DFT results

## TiCu4 [Pnma], r2SCAN structure, axes b < a < c
r²SCAN results
G/A (ballistic) across (111): 0.507 ×10¹⁵ S/m²

## antiparallel bilayer of SnSe2 with its upper layer shifted 1/6 of the cell's long diagonal from AbC CbA stacking, at -4% biaxial strain, sites lettered from the bottom, anions in capitals, AbC AcB is at 1/3
r2SCAN+rVV10 results
remark: not checked against measurements
energy measured from that of the AbC AcB stacking sequence: 45.24 meV per unit cell
interlayer gap Δz between the interfacial atomic planes: 3.581 Å
potential step (top vacuum minus bottom vacuum): 3.2 mV